Computed values

Formula	Space group	Case	Theory	Remark	Result
single Au adatom on Au(111) under 3% biaxial tensile strain	-	-	r2SCAN+rVV10	-	distance to the nearest Au atom (at the easiest hop's saddle) 2.62 Å; height above the clean surface's outermost atom (at the easiest hop's saddle) 1.85 Å; Bader charge (at the easiest hop's saddle) -0.11 e; magnitude of its Hirshfeld spin moment (at the easiest hop's saddle) 0.00 μB
amorphous ternary oxide containing gallium and zinc in a mole ratio of 5 to 1	-	Ga atom (bonded to 5 O; 3.85 Å from the defect) at interstitial H (charge +1; as a hydroxyl; nearest metals Ga at 2.3 Å, Ga at 2.4 Å, Ga at 2.7 Å, Ga at 2.9 Å and Ga at 3.1 Å)	r²SCAN	such values missed their lab check; a learned potential made the glass	quadrupole coupling C_Q of ⁷¹Ga 20.5 MHz; field-gradient asymmetry η 0.23
splitting of chemisorbed PF₃ into adsorbed PF₂ and a fluorine adatom on Al-terminated NiAl(100)	-	-	harmonic transition-state theory on r2SCAN+rVV10//rev-vdW-DF2	the same calculation in rev-vdW-DF2 missed its lab check on barriers; an adsorbate has partly split; further bonds break past the saddle	log10 of the backward rate constant in s⁻¹ (300 °C, per site at unit coverages) -3.8
SiO₂-covered GaN(1-100)	-	Ga atom (bonded to 3 N at 1.97 to 2.07 Å and 1 Ga at 2.65 Å; 1.9 Å from the defect's centre; 4.5 Å into the GaN from the interface) (the lower in binding energy of 2 such) at an N vacancy (charge -1; 3.4 Å into the GaN from the interface) in a stack	PBEsol ΔSCF on HSE06 geometries	atoms' shifts narrowly missed their lab check; one small model of the interface	core-level Ga 2p binding-energy shift (relative to the mean line inside the GaN without the defect) -0.84 eV; initial-state part of the Ga 2p shift (relative to the mean line inside the GaN without the defect) -0.41 eV; final-state (screening) part of the Ga 2p shift (relative to the mean line inside the GaN without the defect) -0.43 eV
(111)-oriented silicon with its outermost atoms capped 1:1 by CH₃	-	surface C atom (bonded to 3 H, and to F of the adsorbate; 2.5 Å above the adsorbate-free surface's top heavy atom) beside reacted ClF3 (split into ClF (with no bond to the surface), CH3F (with CH3 from the slab, with no bond to the surface) and F (on Si)), 0.87 nm⁻² coverage	r2SCAN+rVV10	other products may be lower	bond length C-H 1.09 Å; bond length C-F (to the adsorbate) 1.41 Å
GaN (gallium mononitride)	-	defect pair of an interstitial hydrogen atom and manganese replacing gallium, net magnetization 4 μB (q = +1), 5 μB (q = 0)	r²SCAN	from an extrapolated curve; such barriers missed their lab check, and real ones can be far lower	classical capture barrier from the configuration-coordinate curves (hole capture at charge 0) 0.06 eV
alpha-aluminum(III) oxide	-	defect pair of an interstitial hydrogen atom and calcium replacing aluminum, charge state 0	r²SCAN	such values missed their lab check, which had only other elements	initial-state Al 2p binding-energy shift from the perfect crystal (mean over 2 atoms 2.0 Å from the defect's centre) 0.12 eV; initial-state Al 2p binding-energy shift from the perfect crystal (one atom 2.7 Å from the defect's centre) 0.29 eV; initial-state Al 2p binding-energy shift from the perfect crystal (one atom 3.8 Å from the defect's centre) 0.09 eV
bare hexagonal La2O3(0001)	-	etch step *OH + *OH → *O + H2O(g) (H2O forming from OH and a neighbouring OH; once the site has reacted with 2 HF), 1.20 nm² cell	rev-vdW-DF2//r2SCAN+rVV10	not checked against measurements; other bonds change too	desorption energy of the gaseous product 0.72 eV
single Al atom adsorbed on Cu(110)	-	-	transition-state theory on r2SCAN+rVV10	this method missed its lab check on barriers	rate per path of hopping in the second easiest direction (25 °C) 4.2e-07 s⁻¹; rate per path of hopping in the second easiest direction (100 °C) 0.0030 s⁻¹; rate per path of hopping in the second easiest direction (250 °C) 74 s⁻¹; rate per path of hopping in the second easiest direction (400 °C) 20000 s⁻¹
reaction (EtCp)* → CH3CH2CCHCHCHCH* on Co/Si-terminated CoSi2(110)	-	-	harmonic transition-state theory on rev-vdW-DF2	this method missed its lab check on barriers	log10 of the forward rate constant in s⁻¹ (200 °C) 4.5; log10 of the forward rate constant in s⁻¹ (300 °C) 5.8; log10 of the forward rate constant in s⁻¹ (400 °C) 6.8; log10 of the backward rate constant in s⁻¹ (300 °C) 6.9
HCOO adsorbed on Ir(111) precovered with 1.9 hfac per nm²	-	1.61 nm² cell, hfac: hexafluoroacetylacetonate	rev-vdW-DF2	this method missed its lab check on clean surfaces; the clean surface's cell may differ in width	change in adsorption energy from the clean surface (positive if weaker) -0.02 eV
rutile germanium(IV) oxide	P4₂/mnm	interstitial copper atom	r²SCAN	-	Bader charge of the Cu atom (defect charge +3) 1.28 e; Bader charge of the Cu atom (defect charge +2) 1.15 e; Bader charge of the Cu atom (defect charge +1) 0.68 e
(110)-oriented CuCl surface	-	reaction Cu* + Cl* + CNCH3(g) → Cu vacancy + CuCl(CNCH3)(g) at a top Cu atom (originally bonded to 3 Cl), 1.60 nm² supercell	r2SCAN+rVV10	not checked against measurements; the whole slab distorted, so it may not be the real surface	overall reaction energy per atom removed 0.29 eV
reaction NiCp(NO)(g) → Ni(s) + 5/2 C2H2(g) + NO(g)	-	-	ωB97M-V with measured sublimation enthalpies	this method missed its lab check	reaction enthalpy at 298 K 4.19 eV
amorphous In-Ga-Zn-O (In:Ga:Zn = 3:2:1)	-	O atom (neighbours Ga at 1.91 Å (which has 3 O), In at 2.20 Å (6 O), In at 2.25 Å (6 O), In at 2.27 Å (6 O); 2.53 Å from the defect) at an O vacancy with one H 2.0 Å away (charge -1; as H on metal; the missing O was bonded to 3 In and 1 Ga; the metals nearest to the vacant site are Ga at 1.8 Å, In at 1.8 Å, In at 2.2 Å, In at 2.4 Å and Ga at 3.8 Å)	r²SCAN	such values missed their lab check; a learned potential made the glass; it may ionize in a larger cell; metals trap two of the electrons, and in HSE06 such forms are almost never as stable as charge +1; the sign means little, as η is near 1	quadrupole coupling C_Q of ¹⁷O 1.64 MHz; field-gradient asymmetry η 0.86
single Rh atom adsorbed on Mo(211)	-	-	transition-state theory on r2SCAN+rVV10	this method missed its lab check on barriers; the program warned about an electronic state; the slab's magnetism may be an artefact	rate per path of hopping in the second easiest direction (25 °C) 7.8e-16 s⁻¹; rate per path of hopping in the second easiest direction (100 °C) 2.4e-10 s⁻¹; rate per path of hopping in the second easiest direction (250 °C) 0.00041 s⁻¹; rate per path of hopping in the second easiest direction (400 °C) 1.2 s⁻¹